Computed values

| crystal | case | functional | remark | ¹⁷O quadrupolar coupling constant C_Q [MHz] |
|---|---|---|---|---|
| InGaZnO4 in the amorphous phase | O atom (bonded to 3 In at 2.08 to 2.13 Å), defect-free, melt-quenched sample 6 | HSE06 on r2SCAN geometries | such values missed their lab check; a learned potential made the glass | 5.47 |